Computed values

formula, symmetry, case, theory, remark, result
amorphous Al2O3 with 7.2 OH/nm², -, "inhibitor layer of bis(dimethylamino)dimethylsilane (bound by SiMe2(NMe2)2 + H* → SiC4H12N* + C2H7N), 1.11 nm² cell, 0.9 molecules per nm²", r2SCAN+rVV10, one patch of a glass that a learned potential made; the slab has a lower form, "fraction of the surface shadowed by the molecules' van der Waals spheres 0.37; largest opening diameter 7.0 angstrom; mean molecular height above the surface, measured to the topmost atom 3.7 angstrom"
Li adatom on free-standing O-doped 1H-TaS2 monolayer (one upper-face S replaced by O), -, at the transition state for passing through, rev-vdW-DF2, -, "signed height from the midplane of the layer, positive above -0.42 angstrom; Bader charge on the Li atom 0.83 e; Li magnetic moment (Hirshfeld) 0.00 Bohr magnetons; net spin moment 0 Bohr magnetons; shortest Li–O interatomic distance 1.89 angstrom; shortest Li–S interatomic distance 2.18 angstrom"
the reaction Sc(MeCp)3* + H* → Sc(MeCp)2* + MeCpH* on Al/Sc-terminated Al3Sc(111), -, MeCpH: 1-methylcyclopentadiene, harmonic transition-state theory on r2SCAN+rVV10//rev-vdW-DF2, "the same calculation in rev-vdW-DF2 missed its lab check on barriers; the saddle is only one stage's, and another may be higher; DFT didn't follow the whole path", log10 of the forward reaction rate per site in s⁻¹ at unit coverages and 200 °C -1.7; log10 of the forward reaction rate per site in s⁻¹ at unit coverages and 300 °C 0.9; log10 of the forward reaction rate per site in s⁻¹ at unit coverages and 400 °C 2.7; log10 of the reverse reaction rate per site in s⁻¹ at unit coverages and 300 °C 2.3
F substituting for Se in free-standing monolayer GaSe, -, -, DFT-HSE06, such values missed their lab check, E(+1/0) - E_VBM 1.53 eV; E_CBM - E(+1/0) 1.31 eV; (+1/0) charge transition level relative to the vacuum level -4.78 eV; E(0/-1) - E_VBM 1.91 eV; E_CBM - E(0/-1) 0.94 eV; (0/-1) charge transition level relative to the vacuum level -4.41 eV
Si(100)-(2×1) passivated with one Cl per dimer atom (two per dimer), -, "etch step (*Ge)(*Si)SiCl2 + Cl2(g) → (*Si)SiCl3 + *GeCl (Cl2 breaking the Si-Ge back bond; once the site has reacted with 1 Cl2; Ge in place of one of the site's Si neighbours), 1.18 nm² cell", transition-state theory on ωB97M-V//r2SCAN+rVV10 with a CCSD(T) cluster correction, r2SCAN+rVV10 missed its lab check on barriers; a lower path may exist; includes the strain of a crowded layer, "log10 of the rate in s⁻¹ at which a free site reacts over the barrier with the gas at 1 Torr, 25 °C -5.1; log10 of the rate in s⁻¹ at which a free site reacts over the barrier with the gas at 1 Torr, 250 °C -1.9; log10 of the rate in s⁻¹ at which a free site reacts over the barrier with the gas at 1 Torr, 600 °C 0.0; log10(k/s⁻¹) from the adsorbed state at 25 °C 1.0; log10(k/s⁻¹) from the adsorbed state at 250 °C 5.5"
aqueous equilibrium [Cu(H2O)6]²⁺ + C10H12N2O8⁴⁻ ⇌ [Cu(C10H12N2O8)]²⁻ + 6 H2O, -, "ligand, in any protonation state: ethylenediaminetetraacetate", ωB97M-V/C-PCM//B3LYP-D4 with no outer waters, the same calculation in ωB97M-V/SMD missed its lab check, common logarithm of the equilibrium binding constant at 25 °C 61.5
"amorphous multicomponent oxide with In, Ga and Zn cations in a mole ratio of 2:1:2", -, "O atom (neighbours Ga at 1.86 Å (which has 4 O), Ga at 1.86 Å (3 O), In at 2.18 Å (6 O); 5.42 Å from the defect) at an O vacancy holding one H (charge 0; as H on metal; the missing O was bonded to 2 In and 2 Zn; nearest metals Zn at 1.9 Å, In at 2.1 Å, In at 2.3 Å, Zn at 2.4 Å and Ga at 2.7 Å)", DFT-r2SCAN, not checked against measurements; a learned potential made the glass; it may ionize in a larger cell; this form is never the stable one in HSE06, one-third of the trace of the ¹⁷O hyperfine tensor -58.9 MHz; principal value of A(¹⁷O) with the smallest magnitude -47.5 MHz; intermediate-magnitude ¹⁷O A-tensor principal component -47.6 MHz; ¹⁷O HFC tensor principal value of greatest magnitude -81.7 MHz
gaseous TaO2Br, -, name: bromodioxotantalum, PBE0-D3(BJ)//ωB97X-D3(BJ), not checked against measurements, vertical IP 10.51 eV; first adiabatic ionization energy 10.24 eV; vertical first electron affinity 2.64 eV; adiabatic electron affinity 2.76 eV; anion vertical electron detachment energy (VEDE) 3.01 eV
"SiBrI surface species on an MoSi2(112) slab (tetragonal, Si-terminated)", -, -, RPBE//rev-vdW-DF2, the same calculation in rev-vdW-DF2 missed its lab check, "formation energy relative to HBr(g), SiH4(g), HI(g) and H2(g) -1.53 eV"
Mo2C, Pbcn, "W migration by the interstitial mechanism, axes a < c < b", RPBE on r2SCAN geometries, not checked against measurements; a lower path may be missing, "activation energy for migration within the (001) plane 0.97 eV; migration barrier in all three dimensions 1.06 eV; E_sol of W at the highest saddle point (μ_W = E_bulk) 6.91 eV; migration barrier for purely interstitial diffusion, without occupying a host lattice site 0.76 eV"
individual Rh atom on an uncovered GaAs(110) substrate, -, -, transition-state theory on r2SCAN+rVV10, "this method missed its lab check on barriers; it lies within the top layers, so is no ordinary adatom", hop frequency per pathway in the easiest direction at 25 °C 0.0084 s⁻¹; hop frequency per pathway in the easiest direction at 100 °C 6.6 s⁻¹; hop frequency per pathway in the easiest direction at 250 °C 13000 s⁻¹; hop frequency per pathway in the easiest direction at 400 °C 880000 s⁻¹
the reaction Ti(N(CH3)2)(Cp)* → Ti(Cp)* + N(CH3)2* on Si-terminated C54-TiSi2(111), -, -, rev-vdW-DF2, this method missed its lab check, "E_TS − E_IS, with the adsorbed reactant as initial state 0.46 eV"
amorphous SiO2 with 4.1 OH/nm², -, "reaction O-H* + Ru(EtCp)(NC4H4) → O-Ru(EtCp)* + pyrrole (Ru(EtCp)(NC4H4) = (ethylcyclopentadienyl)(pyrrolyl)ruthenium) at a full inhibitor layer of bis(dimethylamino)dimethylsilane (bound by SiMe2(NMe2)2 + H* → SiC4H12N* + C2H7N; 2.1 per nm²), less one molecule per cell,, 1.45 nm² cell, gas at 10 Pa", transition-state theory on rev-vdW-DF2//r2SCAN+rVV10, not checked against measurements; no saddle was found; one patch of a glass that a learned potential made; the products lie above the transition state; the reference layer relaxed to a lower form; the slab has a lower form; with estimated vibrations, log10 of the reaction probability per surface collision at 250 °C -11.1
NiAl, Pm-3m, "free-standing 0.79 nm diameter [100] nanowire, 12 atoms per repeat, as Al6Ni6", RPBE on rescaled r2SCAN geometries, not checked against measurements, "formation energy per atom relative to the parent bulk crystal at 0 K 0.707 eV atom⁻¹; energy relative to bulk, normalised to the nominal surface area (T = 0 K) 1.84 J/m^2"
"amorphous multicomponent oxide with In, Ga and Zn cations in a mole ratio of 2:3:1", -, "O atom (bonded to 2 In and 1 Ga; 3.89 Å from the defect) at an O vacancy (charge +2; the missing O was bonded to 2 In, 1 Ga and 1 Zn; nearest metals Ga at 1.7 Å, Zn at 2.1 Å, In at 2.4 Å, In at 2.5 Å and In at 3.5 Å)", HSE06 on r2SCAN geometries, such values missed their lab check; a learned potential made the glass; includes a lasting rearrangement of the glass, C_Q(¹⁷O) 5.07 MHz
clean Pt(111), -, "reaction Ru(chd)(CO)3 → C9H7O3Ru* + H* (by C-H scission; Ru(chd)(CO)3 = tricarbonyl(1,3-cyclohexadiene)ruthenium), 1.07 nm² cell, gas at 10 Pa", transition-state theory on r2SCAN+rVV10, this method missed its lab check on sticking probabilities; its electronic state is in doubt; with estimated vibrations, log10 of the reaction probability per surface collision at 250 °C 0.0
reaction AlF* → Al* + F* on Al-terminated γ-TiAl(110), -, -, r2SCAN+rVV10//rev-vdW-DF2, the same calculation in rev-vdW-DF2 missed its lab check; the saddle has no imaginary mode on a rigid slab; the energy of spin polarization is rev-vdW-DF2's; the slab's lower magnetic state isn't used, "E_TS − E_IS, with the adsorbed reactant as initial state 1.05 eV; transition-state energy referenced to the vapor-phase reactant -1.57 eV"
Ga2O3, C2/m, "β-gallia-type structure, axes b < c < a, β = 104°, in shear on (001) along [010], other stresses relaxed", RPBE, the same calculation in r2SCAN missed its lab check, ideal shear strength (first maximum of the true stress) 1.76 GPa
interstitially incorporated Pd in amorphous Ti37Al27C36, -, "relaxed from the largest voids, mean over sites", RPBE on r2SCAN geometries, not checked against measurements; a learned potential made the glass, E_sol vs. bulk Pd -0.89 eV
monoclinic HfO2, P21/c, "interstitial O next to interstitial O, charge +1, at a 3-fold site of O, C1 symmetry", PBEsol at r2SCAN's lattice, -, oxygen–oxygen bond distance (shortest in the defect centre) 1.404 angstrom; bond length O-O (the 2nd shortest at the defect) 1.475 Å
gas-phase reaction Cu(thd)2 + HF → CuF(thd) + Hthd, -, "thd: 2,2,6,6-tetramethyl-3,5-heptanedionato", PBE0-D3(BJ)//ωB97M-V, not checked against measurements; the saddle lies below the separated products; the barrier from the reactants' complex may be much higher, "enthalpy of activation at 298 K (one step, relative to separated reactants) 5.5 kJ mol⁻¹"
the gas-phase protolysis SiHCl3 + N2H4 → SiHCl2NHNH2 + HCl, -, -, ωB97X-D3(BJ), -, length of the reacting Si–Cl bond in the first reactant 2.03 angstrom; Mayer bond order of the first reactant's reacting silicon–chlorine bond 1.22; first reactant's Hirshfeld charge on silicon 0.35 e; r(H-N) for the reacting bond of reactant 2 1.02 angstrom; Mayer bond order of the reacting H-N bond in the second reactant 0.99
"amorphous multicomponent oxide with In, Ga and Zn cations in a mole ratio of 1:3:2", -, "O atom (neighbours Zn at 1.90 Å (which has 4 O), Zn at 1.90 Å (5 O), Zn at 1.98 Å (4 O), Ga at 2.26 Å (5 O); 3.98 Å from the defect) with the most spin in its sphere at interstitial H (charge 0; as H on metal; nearest metals Zn at 1.6 Å, In at 2.2 Å, Ga at 2.5 Å, Ga at 3.1 Å and Ga at 3.2 Å)", DFT-r2SCAN, a learned potential made the glass; the structure isn't a minimum in HSE06; this form is never the stable one in HSE06, one-third of the trace of the ¹⁷O hyperfine tensor -22.0 MHz; principal value of A(¹⁷O) with the smallest magnitude 8.0 MHz; intermediate-magnitude ¹⁷O A-tensor principal component 8.4 MHz; ¹⁷O HFC tensor principal value of greatest magnitude -82.3 MHz
c-BN, -, "Zn replacing B, charge -1, atom: B with 4 N at 1.50 to 1.59 Å, 2.6 Å from the defect", r2SCAN ΔSCF, "such values missed their lab check, which had only other elements", ΔBE(B 1s) vs. defect-free bulk -0.74 eV; B 1s initial-state CLS vs. defect-free bulk -0.76 eV; final-state relaxation contribution to the B 1s BE shift from the perfect-lattice value 0.02 eV
a-SiCN:H with 21 at.% H (modeled as Si46N32C26H28), -, "one HF molecule, at one cell's lowest site, centred 2.22 Å from the nearest atom of the undisturbed glass, closest contact H to N 1.60 Å", r2SCAN on r2SCAN+rVV10 geometries, "not checked against measurements; the glass is a bond-switching model; for the intact gas, which may also react with the glass", "solution energy (relative to the free gas, negative if bound) -0.62 eV"
gaseous NbF3Cl2⁻, -, "doublet, anion of: dichlorotrifluoroniobium", ωB97X-D3(BJ), -, θ_min(F–Nb–F) 106 °; largest F–Nb–F bond angle 127 °
monoclinic (P21/c) ZrO2 with Gd on 6.25% of the cation sites and compensating vacancies on 1.56% of the O sites, -, "clamped to the polar phase's (001) plane at -1% biaxial strain, in its own lowest orientation, one quasi-random Zr30Gd2O63 cell", DFT-r2SCAN, not checked against measurements, smallest of the three pseudocubic lattice parameters 5.048 angstrom; intermediate axis length of the pseudocubic unit cell 5.239 angstrom; longest pseudocubic lattice constant 5.395 angstrom
the gas-phase dissociative ionization e⁻ + Cu(PF3) → Cu + PF3⁺ + 2 e⁻, -, -, PBE0-D3(BJ)//ωB97X-D3(BJ), not checked against measurements, 0 K thermochemical limit for the reaction 11.51 eV
clean Rh(111), -, "surface Rh atom (bonded to 9 Rh, and to Ru of the adsorbate; level with the adsorbate-free surface's top heavy atom; one of 2 alike) beside intact adsorbed Ru(EtCp)2, coverage 1.01 per nm²", r2SCAN on r2SCAN+rVV10 geometries, "partly dissociated, with a bond stretched by over 18%", ground-state QTAIM charge of Rh -0.07 e; Bader charge of Rh with the core hole (hole charge included) -0.18 e; range of initial-state Rh 3d5/2 core-level shifts among like atoms (max − min) 0.08 eV
amorphous In-Ga-O with In:Ga = 3:1, -, "Ga atom (bonded to 4 O; 3.39 Å from the defect) at an O vacancy holding one H (charge +1; as H on metal; the missing O was bonded to 3 In and 1 Ga; nearest metals Ga at 1.7 Å, In at 2.2 Å, In at 2.5 Å, Ga at 3.3 Å and In at 3.4 Å)", LAK on r2SCAN geometries, such values missed their lab check; a learned potential made the glass, ⁷¹Ga quadrupolar coupling constant C_Q 20.8 MHz
β-Si3N4, -, "Ta_{i}, charge +3, spin 1, about S6 symmetry, nucleus: N with 3 Si at 1.78 to 1.80 Å and 1 Ta at 2.34 Å, 2.34 Å from the atom with the most spin, mean of 6 alike", DD-PBE0 on HSE06 geometries, -, isotropic hyperfine parameter A_iso of ¹⁴N -1.04 MHz; nitrogen-14 anisotropic hyperfine parameter (A∥ − a)/2 -0.37 MHz; quadrupolar coupling constant C_Q for nitrogen-14 -0.90 MHz; ∫(ρ↑ − ρ↓) dV over the atom's Voronoi cell 0.027 electrons
"Rh adatom on a free-standing 1H-MoS2 monolayer with a single top-side S vacancy, biaxially stretched by 6%", -, where it lands from below, r2SCAN+rVV10, this method missed its lab check, "signed height from the midplane of the layer, positive above -1.33 angstrom"